First-principles data

hybrid DFT (HSE06) gives a (100)-oriented PbSi<sub>2</sub>C<sub>3</sub> surface in Imm2 (6.5 Å slab) a theoretical band gap of 1.02 eV.
hybrid DFT (HSE06) predicts that a sheet of BiSbTe3 in R3m (2 layers) has a theoretical band gap of 0.70 eV.
DFT-LDA gives the (11-20) surface of Ba2PCl in R-3m (9.1 Å film) a theoretical band gap of 1.01 eV.
SCAN predicts that SrPbHfTiO6 in I-4 has a theoretical band gap of 2.99 eV.